Compound  Case  Theory  Remark  Result
Tc–Rh pair (neutral atoms, isolated)  lowest state found, E(AB) − E(A) − E(B)  scalar-relativistic LDA  not checked against measurements  energy relative to the separated atoms at R = 0.7 Å 923.2 eV; energy relative to the separated atoms at R = 0.8 Å 532.8 eV; energy relative to the separated atoms at R = 0.9 Å 309.0 eV; energy relative to the separated atoms at R = 1 Å 182.1 eV; energy relative to the separated atoms at R = 1.1 Å 107.8 eV; energy relative to the separated atoms at R = 1.2 Å 62.64 eV
an isolated pair of neutral Ne and S atoms  lowest electronic state found, relative to the separate atoms  scalar-relativistic r2SCAN  not checked against measurements  energy relative to the separated atoms at R = 1.4 Å 6.311 eV; energy relative to the separated atoms at R = 1.5 Å 4.593 eV; energy relative to the separated atoms at R = 1.6 Å 3.509 eV; energy relative to the separated atoms at R = 1.8 Å 2.410 eV; energy relative to the separated atoms at R = 2 Å 1.181 eV; energy relative to the separated atoms at R = 2.2 Å 0.555 eV
Si–Mn pair (neutral atoms, isolated)  lowest state found, E(AB) − E(A) − E(B)  scalar-relativistic Hartree-Fock  not checked against measurements  energy relative to the separated atoms at R = 1 Å 66.54 eV; energy relative to the separated atoms at R = 1.1 Å 43.34 eV; energy relative to the separated atoms at R = 1.2 Å 29.25 eV; energy relative to the separated atoms at R = 1.3 Å 20.41 eV; energy relative to the separated atoms at R = 1.4 Å 14.62 eV; energy relative to the separated atoms at R = 1.5 Å 10.61 eV
Rb–Os pair (neutral atoms, isolated)  lowest state found, E(AB) − E(A) − E(B)  scalar-relativistic r2SCAN  not checked against measurements  energy relative to the separated atoms at R = 0.8 Å 594.9 eV; energy relative to the separated atoms at R = 0.9 Å 366.3 eV; energy relative to the separated atoms at R = 1 Å 228.5 eV
V–Sb pair (neutral atoms, isolated)  lowest state found, E(AB) − E(A) − E(B)  scalar-relativistic LDA  not checked against measurements  energy relative to the separated atoms at R = 2 Å -1.478 eV; energy relative to the separated atoms at R = 2.2 Å -2.890 eV; energy relative to the separated atoms at R = 2.4 Å -3.167 eV
N–Hf pair (neutral atoms, isolated)  lowest state found, E(AB) − E(A) − E(B)  scalar-relativistic ωB97M-V  not checked against measurements  energy relative to the separated atoms at R = 0.5 Å 752.2 eV; energy relative to the separated atoms at R = 0.6 Å 414.5 eV; energy relative to the separated atoms at R = 0.7 Å 233.0 eV
Br–Cs pair (neutral atoms, isolated)  lowest state found, E(AB) − E(A) − E(B)  scalar-relativistic LDA  not checked against measurements  energy relative to the separated atoms at R = 1.3 Å 79.13 eV; energy relative to the separated atoms at R = 1.4 Å 54.71 eV; energy relative to the separated atoms at R = 1.5 Å 37.76 eV; energy relative to the separated atoms at R = 1.6 Å 26.10 eV; energy relative to the separated atoms at R = 1.8 Å 11.80 eV; energy relative to the separated atoms at R = 2 Å 3.887 eV
Sn–Hf pair (neutral atoms, isolated)  lowest state found, E(AB) − E(A) − E(B)  scalar-relativistic r2SCAN  not checked against measurements  energy relative to the separated atoms at R = 0.9 Å 429.7 eV; energy relative to the separated atoms at R = 1 Å 271.6 eV
Cl–V pair (neutral atoms, isolated)  lowest state found, E(AB) − E(A) − E(B)  scalar-relativistic Hartree-Fock  not checked against measurements  energy relative to the separated atoms at R = 1.8 Å -0.189 eV; energy relative to the separated atoms at R = 2 Å -2.578 eV
K–Cd pair (neutral atoms, isolated)  lowest state found, E(AB) − E(A) − E(B)  scalar-relativistic MP2  not checked against measurements  energy relative to the separated atoms at R = 3.5 Å 0.008 eV
an isolated pair of neutral B and Cs atoms  lowest electronic state found, relative to the separate atoms  scalar-relativistic LDA  not checked against measurements  energy relative to the separated atoms at R = 2 Å -0.029 eV; energy relative to the separated atoms at R = 2.2 Å -0.891 eV; energy relative to the separated atoms at R = 2.4 Å -1.291 eV
Mo–Ba pair (neutral atoms, isolated)  lowest state found, E(AB) − E(A) − E(B)  scalar-relativistic Hartree-Fock  not checked against measurements  energy relative to the separated atoms at R = 0.35 Å 8812.3 eV; energy relative to the separated atoms at R = 0.4 Å 6078.3 eV; energy relative to the separated atoms at R = 0.45 Å 4385.9 eV; energy relative to the separated atoms at R = 0.5 Å 3260.1 eV; energy relative to the separated atoms at R = 0.6 Å 1867.0 eV; energy relative to the separated atoms at R = 0.7 Å 1086.0 eV